1. Ca₂PdH₄ (space group I4/mmm): GW (G0W0@r2SCAN) calculated bandgap 0.36 eV
2. C₆H₅IN₂ (space group P-1): rVV10 (remark: doubtful) average electron effective mass 3.28 m_0
3. LuPt₅ (space group P6/mmm): PET-OMat-S (machine-learned potential) arithmetic mean of the Voigt and Reuss shear moduli 69.81 GPa, Hill-averaged Young's modulus 186.2 GPa, C11 271.3 GPa, C12 154.6 GPa, C13 121.2 GPa, C33 342.2 GPa
4. TiWCSi (space group R3m): MGGAC density of states N(E) averaged over approximately EF ± 0.2 eV 0.683 states/eV per atom, mean carrier speed at the Fermi energy 3.914 10⁵ m/s
5. Nb₇Ge (space group I4/mmm), +3% uniaxial strain along [110]: PET-OMat-S (machine-learned potential) total energy per atom referenced to zero strain 4.329 meV per atom, stress along the uniaxial loading direction (positive for tension) 2.555 GPa
6. Nb₂CrMn₃Ni₆ (space group C2/m): DFT-r2SCAN total magnetic moment per atom 1.03 μ_B/atom
7. Zn₃BeN₂O (space group P4/mmm): DFT-r2SCAN formation energy per atom -0.51 eV per atom
8. Hf₃SiO₈ (space group I-42m): vdW-DF2 harmonic mean of the directional hole effective masses 2.433 m_0
9. Ba₂PtCuSb₂ (space group P-6m2), -3% biaxial strain in the (0001) plane: DFT (LDA) calculated bandgap 0.00 eV
10. MgZnSe₂ (space group P4/mmm): WC (remark: without LO-TO splitting) top zone-centre optical mode 240 cm-1
11. Ni2CdZn2Se5 (space group I-4m2): TASK density of states N(E) averaged over approximately EF ± 0.2 eV 0.527 states/eV per atom
12. Co2Pt2PdMn2Ni (space group C2/m): PET-OMat-S (machine-learned potential) (remark: without LO-TO splitting) top zone-centre optical mode 271 cm-1
13. Co₃GeSi (space group Cmcm): LDA (VWN) total magnetic moment per atom 0.17 μ_B/atom
14. HfPd₂NiGe₂ (space group P-4m2), on the lattice of TiPd2NiGe2: DFT (LDA) density of states N(E) averaged over approximately EF ± 0.2 eV 0.665 states/eV per atom
15. PuCl3 (space group P63/m): SCAN+rVV10 (remark: doubtful) density of states N(E) averaged over approximately EF ± 0.2 eV 1.331 states/eV per atom, spin polarization around the Fermi energy 100 %
16. Sr₂ZrTaO₆ (space group Fm-3m), -1% uniaxial strain along [110]: PET-OMat-S (machine-learned potential) volume per atom 14.0 Å³/atom
17. AgAuGa2Se4 (space group Fmm2): DFT-r2SCAN volume per atom 24.7 Å³/atom
18. HfZr₂PtAu₂Al₃ (space group Amm2): DFT-PBEsol R(589 nm) 51.31 %, real part of the complex refractive index at 589 nm 3.357, k (589 nm) 2.932, real part of the complex refractive index at 193 nm 1.756, k (193 nm) 2.232
19. Hf₆NiPt (space group Pm-3): DFT-r2SCAN calculated bandgap 0.00 eV
20. CoNi₂Rh₃Al₆ (space group Pm): DFT-PBEsol total magnetic moment per atom 0.01 μ_B/atom
21. C₁₂H₁₈Cd₂Cl₄N₆Se₂ (space group P-1): PBEsol+D3 calculated Eg (direct) 2.635 eV
22. Fe₇Pd (space group I4/mmm): SevenNet-0 (machine-learned potential) bulk modulus K 163 GPa
23. VNi₂Si (space group P2₁/m): BEEF-vdW (remark: doubtful: it includes the strain energy of another functional's geometry) formation energy per atom -0.38 eV per atom
24. Cd₆LaSc (space group P4/mmm): DFT-r2SCAN volume per atom 23.1 Å³/atom